Computed values

| compound | symmetry | case | functional | remark | result | expt. |
|---|---|---|---|---|---|---|
| ScB4As5 | R3m | - | r²SCAN | - | density of states within about 0.2 eV of the Fermi energy 0.345 states/eV per atom | - |
| Tl-Bi compound TlBi | Pm-3m, cubic | - | GGA-PBEsol | - | density of states within about 0.2 eV of the Fermi energy 0.596 states/eV per atom | - |
| Na-Li-Sc compound NaLi6Sc | R-3m, rhombohedral | - | LAK | - | density of states within about 0.2 eV of the Fermi energy 0.686 states/eV per atom | - |
| manganese iron boride (MnFeB8) | P2/m, monoclinic | - | GGA-PBEsol | - | density of states within about 0.2 eV of the Fermi energy 0.192 states/eV per atom; spin polarisation near the Fermi level -9.52 %; largest on-site spin moment 0.530 μ_B | - |
| Ni-Cu compound NiCu3 | Cmmm, orthorhombic | -1.2% (100) biaxial strain | r²SCAN | - | density of states within about 0.2 eV of the Fermi energy 0.470 states/eV per atom; average electron speed at the Fermi level 5.245 10⁵ m/s | - |
| Ti4Mo2CN | P-3m1 | - | GGA-PBE | - | density of states within about 0.2 eV of the Fermi energy 0.911 states/eV per atom | - |
| Mn3IrAl3Sn | P-6m2 | -2.4% biaxial strain in the (0001) plane, other dimensions held | LDA | doubtful | density of states within about 0.2 eV of the Fermi energy 0.759 states/eV per atom; spin polarisation near the Fermi level 38.16 % | - |
| titanium tantalum niobium nitride (Ti2TaNbN4) | P2/m, monoclinic | at a pressure of 4 GPa | r²SCAN | - | density of states within about 0.2 eV of the Fermi energy 0.420 states/eV per atom | - |
| C1 N2 Pb1 Ti2 | P3m1, trigonal | lattice fixed to that of Ti2NiCN2 | GGA-PBEsol | doubtful | density of states within about 0.2 eV of the Fermi energy 0.148 states/eV per atom | - |
| hafnium niobium nitride (HfNbN2) | C2/m, monoclinic | +2.4% strain along the [100] axis, no transverse cell relaxation | r²SCAN | - | density of states within about 0.2 eV of the Fermi energy 0.336 states/eV per atom | - |
| Hf-Zr-Pb compound Hf2Zr3Pb | P-6m2, hexagonal | lattice fixed to that of Hf2Zr3Ga | GGA-PBE | - | density of states within about 0.2 eV of the Fermi energy 0.713 states/eV per atom | - |
| tin germanide (SnGe9) | R3m, rhombohedral | - | GGA-PBEsol | doubtful | density of states within about 0.2 eV of the Fermi energy 0.048 states/eV per atom | - |
| FeNbS2Se2 | P-6m2 | - | LDA (VWN) | - | density of states within about 0.2 eV of the Fermi energy 0.729 states/eV per atom; spin polarisation near the Fermi level -10.12 %; largest on-site spin moment 1.666 μ_B | - |
| sc As | - | - | LDA | - | density of states within about 0.2 eV of the Fermi energy 0.414 states/eV per atom; average electron speed at the Fermi level 16.06 10⁵ m/s; polycrystalline shear modulus in the Voigt-Reuss-Hill approximation 42.95 GPa; Young's modulus E in the Hill approximation 111.9 GPa; elastic modulus C11 206.8 GPa; elastic modulus C12 38.20 GPa | As (R-3m): Young's modulus 75.8 GPa |
| tantalum niobium nitride (Ta2NbN3) | P-62m, hexagonal | - | rSCAN | - | density of states within about 0.2 eV of the Fermi energy 0.111 states/eV per atom | - |
| Cd6Sb3As | R-3m | - | LDA | - | density of states within about 0.2 eV of the Fermi energy 0.374 states/eV per atom | - |
| Nb-Cu compound NbCu | R-3m, rhombohedral | - | GGA-PBEsol | - | density of states within about 0.2 eV of the Fermi energy 0.869 states/eV per atom; average electron speed at the Fermi level 5.309 10⁵ m/s | - |
| Ru-Ni compound Ru7Ni3 | Amm2, orthorhombic | ε_biax = +1.6% in the (100) plane, all other strains zero | GGA-PBEsol | - | density of states within about 0.2 eV of the Fermi energy 1.222 states/eV per atom | - |
| molybdenum niobium nitride (Mo2NbN3) | P-6, hexagonal | +1.5% strain along the [0001] axis, no transverse cell relaxation | GGA-PBEsol | - | density of states within about 0.2 eV of the Fermi energy 0.792 states/eV per atom; energy relative to the unstrained structure 3.970 meV atom⁻¹; axial stress under uniaxial loading (tensile positive) 8.206 GPa | - |
| B1 In2 P3 | P3m1, trigonal | - | GGA-PBEsol | - | density of states within about 0.2 eV of the Fermi energy 0.034 states/eV per atom | - |
| C2 N2 Nb3 Ta1 | Pmm2, orthorhombic | -2.25% (100) biaxial strain | GGA-PBEsol | doubtful: the k-mesh, or the interpolation on it, may be too coarse | density of states within about 0.2 eV of the Fermi energy 0.438 states/eV per atom | - |
| C1 Ge1 Si1 Sn1 | Pmm2, orthorhombic | at a pressure of 20 GPa | TPSS | - | density of states within about 0.2 eV of the Fermi energy 0.213 states/eV per atom; average electron speed at the Fermi level 9.319 10⁵ m/s | - |
| CuPt-ordered Ga2AsSb | R3m | - | LDA | - | density of states within about 0.2 eV of the Fermi energy 0.023 states/eV per atom | - |
| hafnium titanium niobium nitride (Hf2TiNbN4) | R3m, rhombohedral | +1% (0001) biaxial strain | GGA-PBE | - | density of states within about 0.2 eV of the Fermi energy 0.391 states/eV per atom | - |
| calcium copper oxide (CaCuO2) | P4/mmm, tetragonal | - | vdW-DF-cx | - | density of states within about 0.2 eV of the Fermi energy 0.183 states/eV per atom; average electron speed at the Fermi level 6.473 10⁵ m/s | - |
| antiperovskite Cr3GaN | - | - | GGA-PBE | - | density of states within about 0.2 eV of the Fermi energy 1.044 states/eV per atom | - |
| Na-Hg compound Na3Hg | Fm-3m, cubic | at a pressure of 6 GPa | SCAN | - | density of states within about 0.2 eV of the Fermi energy 0.396 states/eV per atom; average electron speed at the Fermi level 8.038 10⁵ m/s | - |
| TiSSe | - | sheet | GGA-PBEsol | - | density of states within about 0.2 eV of the Fermi energy 0.209 states/eV per atom | - |
| I1 N2 O1 | R-3m, rhombohedral | - | LDA | - | density of states within about 0.2 eV of the Fermi energy 0.454 states/eV per atom | - |
| Nb1 S2 Se2 W1 | - | atomically thin sheet | GGA-PBE | - | density of states within about 0.2 eV of the Fermi energy 0.549 states/eV per atom | - |
| strontium niobium titanium oxide (Sr2NbTiO6) | P4/mmm, tetragonal | - | optB86b-vdW | - | density of states within about 0.2 eV of the Fermi energy 0.204 states/eV per atom | - |
| molybdenum niobium vanadium sulfide (Mo3Nb2VS12) | - | atomically thin sheet, biaxially strained in plane by +3% | MS2 | - | density of states within about 0.2 eV of the Fermi energy 0.380 states/eV per atom | - |